{"formula": "Ir-for-W substitution in a freestanding 2H-phase WSe2 monolayer", "xc": "HSE06", "remark": "such sites, shapes and spins missed their lab check", "total spin moment, charge state -2 [μB]": 1, "nearest-neighbor Ir–Se distance in charge state -2 [Å]": 2.42, "net atomic charge of Ir from Bader analysis, charge state -2 [e]": -0.01}
{"formula": "O vacancy with added N near the amorphous SiO2/amorphous InGaZnO4 interface (model 2)", "case": "6.6 Å from interface 1 on the amorphous InGaZnO4 side", "xc": "HSE06", "remark": "one site in one model", "net spin magnetic moment in charge state 0 [μB]": 1, "closest-neighbor bond length of the N atom, to Ga, charge state 0 [Å]": 1.929, "intrinsic atomic orbital (IAO) partial charge of N in charge state 0 [e]": -0.63, "highest Hirshfeld atomic spin density, on N, q = 0 [μB]": 0.74}
{"formula": "C at an interstitial site near the interface between (1-100)-oriented 4H-SiC and its SiO2 overlayer", "case": "0.9 Å into the 4H-SiC from interface 1, bonded to 3 C at charge +2, bonded to 3 C + 1 Si at charge -4", "xc": "HSE06", "remark": "one site in one model; the defect moves or rebonds away from this site", "net spin magnetic moment in charge state -3 [μB]": 1, "shortest bond distance from the C atom, to a neighboring C, charge state -3 [Å]": 1.483, "intrinsic atomic orbital (IAO) partial charge of C in charge state -3 [e]": -0.06, "highest Hirshfeld atomic spin density, on C, q = -3 [μB]": 0.32}
{"formula": "Al on Zn's site with added H near the interface of amorphous Al2O3 on amorphous InGaZn4O7", "case": "0.1 Å into the amorphous InGaZn4O7 from interface 1", "xc": "HSE06", "remark": "one site in one model; the passivant doesn't stay bonded at the defect; its depth differs with its charge", "net spin magnetic moment in charge state +2 [μB]": 0.00}
{"formula": "Mo-for-S substitution in a freestanding 2H-phase WS2 monolayer", "xc": "HSE06", "remark": "such sites, shapes and spins missed their lab check", "total spin moment, charge state -1 [μB]": 3, "nearest-neighbor Mo–W distance in charge state -1 [Å]": 2.73, "net atomic charge of Mo from Bader analysis, charge state -1 [e]": 0.48}
{"formula": "vacant O site near the boundary between non-crystalline Al2O3 and non-crystalline In3GaZn2O8", "case": "0.4 Å deep in the a-Al2O3 layer measured from interface 2, bonded to 2 Al and 2 Zn", "xc": "HSE06", "remark": "one site in one model", "net spin magnetic moment in charge state +2 [μB]": 0.00, "shortest distance between neighbouring atoms across the vacancy, Al-Zn, charge state +2 [Å]": 3.53}
{"formula": "vacant O site near the boundary between non-crystalline Al2O3 and non-crystalline InGaZnO4", "case": "2.0 Å deep in the a-Al2O3 layer measured from interface 1, bonded to 2 Al and 1 In", "xc": "HSE06", "remark": "one site in one model", "net spin magnetic moment in charge state +1 [μB]": 1, "shortest distance between neighbouring atoms across the vacancy, Al-In, charge state +1 [Å]": 3.26, "highest Hirshfeld atomic spin density, on In, q = +1 [μB]": 0.28}
{"formula": "O vacancy near the amorphous-Al2O3/bixbyite-In2O3(001) interface", "case": "0.1 Å deep in the a-Al2O3 layer measured from interface 1, bonded to 2 Al and 2 In", "xc": "HSE06", "remark": "one site in one model", "net spin magnetic moment in charge state +2 [μB]": 0.00, "shortest distance between neighbouring atoms across the vacancy, Al-In, charge state +2 [Å]": 3.32}
{"formula": "O-deficient site (V_O) with added H close to the a-HfO2/a-In3GaZn2O8 interface", "case": "0.5 Å from interface 1 on the amorphous In3GaZn2O8 side", "xc": "HSE06", "remark": "one site in one model; the passivant doesn't stay bonded at the defect", "net spin magnetic moment in charge state +1 [μB]": 0.00, "closest-neighbor bond length of the H atom, to O, charge state +1 [Å]": 0.975, "intrinsic atomic orbital (IAO) partial charge of H in charge state +1 [e]": 0.36}
{"formula": "O-deficient site (V_O) with added N close to the a-Al2O3/a-SiO2 interface", "case": "1.2 Å from interface 1 on the amorphous Al2O3 side", "xc": "HSE06", "remark": "one site in one model", "net spin magnetic moment in charge state +3 [μB]": 0.00, "closest-neighbor bond length of the N atom, to O, charge state +3 [Å]": 1.255, "intrinsic atomic orbital (IAO) partial charge of N in charge state +3 [e]": -0.10}
{"formula": "Bi adatom on free-standing monolayer GaSe", "xc": "HSE06", "remark": "such sites, shapes and spins missed their lab check", "total spin moment, charge state +2 [μB]": 1, "nearest-neighbor Bi–Se distance in charge state +2 [Å]": 2.73, "vertical height of Bi above the outermost atomic layer of the monolayer, charge state +2 [Å]": 1.91, "net atomic charge of Bi from Bader analysis, charge state +2 [e]": 0.91, "total spin moment, charge state +1 [μB]": 2, "nearest-neighbor Bi–Se distance in charge state +1 [Å]": 2.70}
{"formula": "Mo on Te's site beside a vacancy of Te in the same plane in free-standing monolayer 2H-MoTe2", "xc": "HSE06", "remark": "the same atoms are lower as another defect; such sites, shapes and spins missed their lab check", "total spin moment, charge state +1 [μB]": 1}
{"formula": "Cl_ad on free-standing puckered single-layer GeS", "xc": "HSE06", "remark": "such sites, shapes and spins missed their lab check", "total spin moment, charge state +1 [μB]": 0.0, "nearest-neighbor Cl–Ge distance in charge state +1 [Å]": 2.13, "vertical height of Cl above the outermost atomic layer of the monolayer, charge state +1 [Å]": 1.59, "net atomic charge of Cl from Bader analysis, charge state +1 [e]": -0.51, "total spin moment, charge state 0 [μB]": 1, "nearest-neighbor Cl–Ge distance in charge state 0 [Å]": 2.25}
{"formula": "interstitial hydrogen near the interface of SiO2 with Si0.75Ge0.25(001) pseudomorphically strained to Si", "case": "1.0 Å into the Si0.75Ge0.25 from interface 2, bonded to 1 O at charge +1, bonded to 1 Si at charge -1", "xc": "HSE06", "remark": "one site in one model; its depth differs with its charge", "net spin magnetic moment in charge state -1 [μB]": 0.00, "closest-neighbor bond length of the H atom, to Si, charge state -1 [Å]": 1.552, "intrinsic atomic orbital (IAO) partial charge of H in charge state -1 [e]": -0.21}
{"formula": "Si(110)/SiO2 interface", "case": "Si dangling bond (backed by three Si, a centre of the Pb family) near the interface, depth in Si = 1.0 Å, relative to interface 1", "xc": "HSE06", "remark": "one site in one model", "net spin magnetic moment in charge state -1 [μB]": 0.00, "shortest bond distance from the Si atom, to a neighboring Si, charge state -1 [Å]": 2.349, "intrinsic atomic orbital (IAO) partial charge of Si in charge state -1 [e]": -0.35}
{"formula": "vacant N site near the boundary between non-crystalline Al2O3 and non-crystalline Si3N4", "case": "0.2 Å deep in the a-Si3N4 layer measured from interface 2, bonded to 2 Al and 2 Si", "xc": "HSE06", "remark": "one site in one model", "net spin magnetic moment in charge state -1 [μB]": 0.00, "shortest distance between neighbouring atoms across the vacancy, Si-Al, charge state -1 [Å]": 2.34}
{"formula": "V_Mo point defect in a suspended MoSi2N4 monolayer", "xc": "HSE06", "remark": "such sites, shapes and spins missed their lab check", "total spin moment, charge state 0 [μB]": 0.0, "total spin moment, charge state -1 [μB]": 1, "total spin moment, charge state -2 [μB]": 2}
{"formula": "Hf adatom on freestanding monolayer 1T-PtSe2", "xc": "HSE06", "remark": "the same atoms are lower as another defect; the spin is unsure; such sites, shapes and spins missed their lab check", "total spin moment, charge state +2 [μB]": 2}
{"formula": "near-interface interstitial H atom in the Al2O3-on-GaN(0001) stack", "case": "interface 1: amorphous Al2O3 on the (0001) Ga-terminated face of GaN, site 5.1 Å into the Al2O3, bonded to 1 O at q = +1, to 1 Al at q = -1", "xc": "HSE06", "remark": "one site in one model", "net spin magnetic moment in charge state +1 [μB]": 0.00, "closest-neighbor bond length of the H atom, to O, charge state +1 [Å]": 0.985, "intrinsic atomic orbital (IAO) partial charge of H in charge state +1 [e]": 0.37}
{"formula": "single O atom adsorbed on a suspended 2H-MoS2 monolayer", "xc": "HSE06", "remark": "such sites, shapes and spins missed their lab check", "total spin moment, charge state 0 [μB]": 0.0, "nearest-neighbor O–S distance in charge state 0 [Å]": 1.46, "vertical height of O above the outermost atomic layer of the monolayer, charge state 0 [Å]": 1.37, "net atomic charge of O from Bader analysis, charge state 0 [e]": -1.25}
{"formula": "Zn_Ga in free-standing monolayer GaTe", "xc": "HSE06", "remark": "such sites, shapes and spins missed their lab check", "total spin moment, charge state +1 [μB]": 0.0, "nearest-neighbor Zn–Te distance in charge state +1 [Å]": 2.54, "net atomic charge of Zn from Bader analysis, charge state +1 [e]": 0.59, "total spin moment, charge state 0 [μB]": 1, "nearest-neighbor Zn–Ga distance in charge state 0 [Å]": 2.61, "net atomic charge of Zn from Bader analysis, charge state 0 [e]": 0.47}
{"formula": "a Si dangling bond (backed by three N) with P in place of the Si near the interface of SiO2 on Si3N4", "case": "6.8 Å into the amorphous Si3N4 from interface 1", "xc": "HSE06", "remark": "one site in one model", "net spin magnetic moment in charge state 0 [μB]": 0.00, "closest-neighbor bond length of the P atom, to N, charge state 0 [Å]": 1.732, "intrinsic atomic orbital (IAO) partial charge of P in charge state 0 [e]": 0.97}
{"formula": "an As vacancy near the interface of Al2O3 on cation-terminated In0.5Ga0.5As(001)", "case": "4.8 Å into the In0.5Ga0.5As from interface 2, the lower cation-terminated (001) face of In0.5Ga0.5As against Al2O3, at a site bonded to 2 Ga + 2 In", "xc": "HSE06", "remark": "one site in one model", "net spin magnetic moment in charge state 0 [μB]": 1, "d(In–In), shortest across the vacancy in the 0 charge state [Å]": 3.07, "highest Hirshfeld atomic spin density, on In, q = 0 [μB]": 0.22}
{"formula": "Cu on In's site in free-standing monolayer InSe", "xc": "HSE06", "remark": "such sites, shapes and spins missed their lab check", "total spin moment, charge state 0 [μB]": 0.0, "nearest-neighbor Cu–Se distance in charge state 0 [Å]": 2.34, "net atomic charge of Cu from Bader analysis, charge state 0 [e]": 0.35, "total spin moment, charge state -1 [μB]": 1, "nearest-neighbor Cu–Se distance in charge state -1 [Å]": 2.42, "net atomic charge of Cu from Bader analysis, charge state -1 [e]": 0.28}
{"formula": "interstitial H near the Si(001)/Si4O5N2 interface", "case": "d = 0.9 Å into Si from interface 1, N-bonded (1) for q = +1, Si-bonded (1) for q = -1", "xc": "HSE06", "remark": "one site in one model", "net spin magnetic moment in charge state 0 [μB]": 1, "closest-neighbor bond length of the H atom, to Si, charge state 0 [Å]": 1.526, "intrinsic atomic orbital (IAO) partial charge of H in charge state 0 [e]": -0.09, "highest Hirshfeld atomic spin density, on Si, q = 0 [μB]": 0.27}
{"formula": "interstitial H near the Ge(001)/GeO2 interface", "case": "4.2 Å from interface 1 into the Ge, q = +1: bonded to 2 Ge, q = -1: bonded to 1 Ge", "xc": "HSE06", "remark": "one site in one model", "net spin magnetic moment in charge state 0 [μB]": 1, "closest-neighbor bond length of the H atom, to Ge, charge state 0 [Å]": 1.69, "intrinsic atomic orbital (IAO) partial charge of H in charge state 0 [e]": -0.07, "highest Hirshfeld atomic spin density, on Ge, q = 0 [μB]": 0.25}
{"formula": "C on Si's site with added H near the interface of HfO2/SiO2 on Si0.75Ge0.25(001) strained to Si", "case": "3.1 Å into the Si0.75Ge0.25 from interface 1, the upper (001) face of Si0.75Ge0.25 against SiO2", "xc": "HSE06", "remark": "one site in one model", "net spin magnetic moment in charge state 0 [μB]": 1, "highest Hirshfeld atomic spin density, on Si, q = 0 [μB]": 0.46}
{"formula": "vacant O site near the boundary between non-crystalline HfO2 and non-crystalline InGa3Zn2O8", "case": "2.0 Å deep in the a-HfO2 layer measured from interface 1, bonded to 3 Hf and 1 Zn", "xc": "HSE06", "remark": "one site in one model; a charge may be bound only by the small cell", "net spin magnetic moment in charge state +1 [μB]": 1, "shortest distance between neighbouring atoms across the vacancy, Hf-Zn, charge state +1 [Å]": 3.23, "highest Hirshfeld atomic spin density, on Hf, q = +1 [μB]": 0.22}
{"formula": "HfO2/Si(001) interface with a nearby oxygen vacancy", "case": "3.8 Å into the amorphous HfO2 film, measured from interface 1 (top (001) surface of Si in contact with HfO2), site with 4-fold coordination to Hf", "xc": "HSE06", "remark": "one site in one model", "net spin magnetic moment in charge state 0 [μB]": 0.00, "d(Hf–Hf), shortest across the vacancy in the 0 charge state [Å]": 3.25}
{"formula": "V_O with NH added, near the amorphous HfO2/amorphous InGaZn4O7 interface", "case": "0.6 Å from interface 1 on the amorphous InGaZn4O7 side", "xc": "HSE06", "remark": "one site in one model", "net spin magnetic moment in charge state +1 [μB]": 1, "highest Hirshfeld atomic spin density, on N, q = +1 [μB]": 0.76}
{"formula": "As_S in free-standing monolayer GaS", "xc": "HSE06", "remark": "such sites, shapes and spins missed their lab check", "total spin moment, charge state -1 [μB]": 0.0, "nearest-neighbor As–Ga distance in charge state -1 [Å]": 2.41, "net atomic charge of As from Bader analysis, charge state -1 [e]": -0.64}
{"formula": "V_O with NH added, near the amorphous HfO2/amorphous In2O3 interface", "case": "2.4 Å from interface 1 on the amorphous In2O3 side", "xc": "HSE06", "remark": "one site in one model", "net spin magnetic moment in charge state 0 [μB]": 0.00}